First-principles data

At the DFT-r2SCAN level, a neutral Hf vacancy defect in Al<sub>3</sub>NiHf<sub>2</sub> (No. 166) (24 atoms/cell) shows a density of states within about 0.4 eV of the Fermi energy of 0.650 states/eV per atom.

According to r2SCAN+rVV10, Ga<sub>3</sub>NiLa<sub>4</sub> (No. 25) has a density of states within about 0.4 eV of the Fermi energy of 0.912 states/eV per atom.

At the DFT (LDA) level, Mn<sub>3</sub>CrHf<sub>2</sub> (No. 166) shows a density of states within about 0.4 eV of the Fermi energy of 1.182 states/eV per atom, a degree of spin polarisation around E<sub>F</sub> of 11.43 % and a largest single-site spin moment (m<sub>max</sub>) of 0.558 Bohr magnetons.

At the vdW-DF-C09 level, SnSb<sub>3</sub> (No. 166) shows a density of states within about 0.4 eV of the Fermi energy of 0.344 states/eV per atom.

At the HISS level, a neutral Ca vacancy (next to 10 Ag and 8 Zn) in Ca2Ag5Zn5 (Pmmm) (24-atom cell) shows a density of states within about 0.4 eV of the Fermi energy of 0.345 states/eV per atom.

According to TPSS, InAu<sub>5</sub> (No. 155) (remark: doubtful) has a density of states within about 0.4 eV of the Fermi energy of 0.323 states/eV per atom.

At the DFT-HSE06 level, a neutral Zn vacancy defect in ZnCuPt<sub>2</sub> (No. 166) (36 atoms/cell) shows a density of states within about 0.4 eV of the Fermi energy of 0.378 states/eV per atom.

At the DFT-PBEsol level, CuPt7Au (Imm2) shows a density of states within about 0.4 eV of the Fermi energy of 1.204 states/eV per atom and a ΔE<sub>mix</sub> vs. Immm Pt<sub>8</sub>Au and Immm Cu<sub>8</sub>Au of -33.27 meV atom⁻¹.

According to HSE06+D3(BJ), As at the Se position in 2H-NbSe<sub>2</sub> (No. 194) (1 out of 16) (remark: doubtful: the cells may differ in a second way, such as a distortion that only some of them made, so their differences needn't come from the stated change) has a density of states within about 0.4 eV of the Fermi energy of 0.528 states/eV per atom.

At the DFT-r2SCAN level, MoNbN<sub>2</sub> (No. 162) shows a density of states within about 0.4 eV of the Fermi energy of 0.422 states/eV per atom.

According to DFT-HSE06, a neutral Pd vacancy defect (site 3 of 3) in Pd<sub>5</sub>PtSr<sub>4</sub>P<sub>6</sub> (No. 71) (32 atoms/cell) has a density of states within about 0.4 eV of the Fermi energy of 0.249 states/eV per atom.

At the DFT-PBEsol level, a neutral Zn vacancy defect in ZnCu<sub>5</sub>Pt<sub>2</sub> (No. 55) (32 atoms/cell) shows a density of states within about 0.4 eV of the Fermi energy of 0.354 states/eV per atom.